Cu$_{6}$InO$_{8}$Cl (Fm-3m); DFT (PBEsol); DOS near E$_{F}$ (about ±0.4 eV): 0.474 states/eV per atom
A15 Ta3Au (Pm-3n), Cr substituting for Au, 1 in 8; HSE06 hybrid DFT; DOS near E$_{F}$ (about ±0.4 eV): 0.788 states/eV per atom
Ti2Nb6GaB7 (Cm), close pair; r2SCAN meta-GGA; DOS near E$_{F}$ (about ±0.4 eV): 0.293 states/eV per atom; binding energy E$_{b}$ of the defect pair (negative for attraction): 0.215 eV
Ta$_{4}$GaTe$_{4}$Se$_{4}$ (F-43m), substitutional Ge impurity at the Ga site, 1/4 substitution; BEEF-vdW; DOS near E$_{F}$ (about ±0.4 eV): 0.612 states/eV per atom
BaMgCu (P4/nmm), neutral Mg vacancy, supercell of 24 atoms; HSE06 hybrid DFT; DOS near E$_{F}$ (about ±0.4 eV): 0.611 states/eV per atom
BaAg$_{7}$Zn$_{5}$ (Cm), substitutional Pb impurity at the Ag site (next to 6 Ag, 2 Ba and 4 Zn), 1/14 substitution; HSEsol; DOS near E$_{F}$ (about ±0.4 eV): 0.292 states/eV per atom
CaTi$_{2}$In$_{2}$Ga$_{2}$ (Imm2); HSE06 hybrid DFT; DOS near E$_{F}$ (about ±0.4 eV): 0.580 states/eV per atom; Voigt–Reuss–Hill shear modulus: 46.08 GPa; VRH Young's modulus: 116.0 GPa; maximum phonon frequency at Γ (simulation cell): 246.8 cm^-1; ΔH$_{mix}$ relative to CaTi$_{2}$Ga$_{4}$ (I4/mmm) and CaTi$_{2}$In$_{4}$ (I4/mmm): 32.03 meV per atom; polycrystalline Poisson's ratio ν (Hill average): 0.259
Au$_{2}$CuSn (R3m); DFT (PBEsol); DOS near E$_{F}$ (about ±0.4 eV): 0.348 states/eV per atom; Voigt–Reuss–Hill shear modulus: 11.14 GPa; VRH Young's modulus: 32.32 GPa; C$_{11}$: 141.2 GPa; C$_{12}$: 108.5 GPa; C$_{13}$: 94.47 GPa
Nb$_{2}$Fe (I4/mcm), substitutional Co impurity at the Fe site, 1/8 substitution; MS-PBEl; DOS near E$_{F}$ (about ±0.4 eV): 1.065 states/eV per atom
UNi$_{4}$Zn (F-43m); HSE06 hybrid DFT; DOS near E$_{F}$ (about ±0.4 eV): 0.676 states/eV per atom
CrIr$_{3}$ (Pm-3m), substitutional Ni impurity at the Ir site, 8.33% Ni-doped; OFR2; DOS near E$_{F}$ (about ±0.4 eV): 0.767 states/eV per atom; spin polarization ratio near the Fermi energy: 38.67 %; M$_{tot}$ per cell: 5.366 μ_B; largest local magnetic moment (spin contribution): 1.937 μ_B
LaAg$_{8}$Cu$_{4}$ (C2/m), substitutional Pd impurity at the Ag site (14-fold site), 1/16 substitution; r2SCAN meta-GGA; DOS near E$_{F}$ (about ±0.4 eV): 0.332 states/eV per atom
Ti3Mo4RuN8 (Cm); r²SCAN+D3(BJ); DOS near E$_{F}$ (about ±0.4 eV): 0.336 states/eV per atom
YAu$_{2}$Ga$_{2}$ (I4/mmm), substitutional Zn impurity at the Ga site, 1/10 substitution; mBEEF; DOS near E$_{F}$ (about ±0.4 eV): 0.445 states/eV per atom
Ta2V2GeSi (P4mm), Al substituting for Ge, 1 in 4; HSE06 hybrid DFT; DOS near E$_{F}$ (about ±0.4 eV): 0.356 states/eV per atom
Fe$_{6}$SiGe (P4/mmm); MS2 (remark: doubtful: the cells may be in different spin or electronic states, so their differences needn't come from the stated change); DOS near E$_{F}$ (about ±0.4 eV): 0.784 states/eV per atom; spin polarization ratio near the Fermi energy: 55.77 %; ΔH$_{mix}$ relative to Fe$_{3}$Ge (Fm-3m) and Fe$_{3}$Si (Fm-3m): 3.009 meV per atom